Computed values

Crystal & Space group & Method & Remark & ΔE$_{f}$ [eV atom⁻¹] \\
\hline
TaCaO$_{2}$ & No. 12 & GGA-PBEsol & doubtful: it relaxed to a cell whose proportions differ from the given one's by over 8% & -2.16 \\
TiSSe & No. 24 & r²SCAN & - & -1.15 \\
LaAgO3 & Pm-3m & r2SCAN+rVV10 & - & -1.83 \\
PbCdSnSe3 & Imm2 & r²SCAN & - & -0.56 \\
GaAlPSb & P-4m2 & HSE & doubtful: it includes the strain energy of another functional's geometry & -0.36 \\
Ge5S2SeTe2 & I4mm & DFT-LDA & - & -0.24 \\
Pb$_{3}$Rb$_{2}$Te$_{5}$ & No. 12 & vdW-DF-cx & - & -0.55 \\
CoMoTaTi & No. 44 & DFT-LDA & doubtful: it includes the strain energy of another functional's geometry & -0.06 \\
Rh6Al5Ga3 & Pm & SevenNet-l3i5 (machine-learned potential) & - & -0.86 \\
Hg$_{4}$MgS$_{5}$ & No. 186 & r²SCAN & doubtful: two programs disagree under PBEsol & -0.48 \\
Ga$_{2}$Ni$_{3}$Sc & No. 194 & PET-OMat-S (machine-learned potential) & - & -0.54 \\
Cd$_{2}$Co$_{2}$Ir$_{2}$ZrHf & No. 115 & MACE-MPA-0 (machine-learned potential) & - & -0.30 \\
CaAu2Al & P63/mmc & PET-OMAD-S (machine-learned potential) & - & -0.65 \\
Ag$_{4}$Mg$_{2}$Ba & No. 139 & HSE & doubtful: it includes the strain energy of another functional's geometry & -0.21 \\
Al$_{2}$O & No. 141 & r²SCAN & - & -1.21 \\
In$_{2}$Sc$_{2}$YN$_{5}$ & No. 15 & GGA-PBEsol & - & -1.12 \\
ZrRuFeSn & P-43m & BLYP & doubtful: it includes the strain energy of another functional's geometry & -0.24 \\
Sn$_{2}$Pb$_{2}$SeTe$_{3}$ & No. 12 & GGA-PBEsol & - & -0.36 \\
Zn$_{4}$NiPtScLa & No. 38 & DFT-LDA & doubtful: it includes the strain energy of another functional's geometry & -0.47 \\
HgSn$_{4}$Se$_{5}$ & No. 87 & r²SCAN & - & -0.35 \\
Mo$_{3}$TiSSe$_{7}$ & No. 6 & r²SCAN & doubtful: it includes the strain energy of another functional's geometry & -0.83 \\
MoVS$_{2}$Se$_{2}$ & No. 160 & r2SCAN+D3(BJ) & - & -0.93 \\
VPd2Au & P4/mmm & MS-B86bl & doubtful: it includes the strain energy of another functional's geometry & -0.25 \\
Nb$_{2}$CaKO$_{6}$ & No. 65 & BEEF-vdW & doubtful: it includes the strain energy of another functional's geometry & -2.74 \\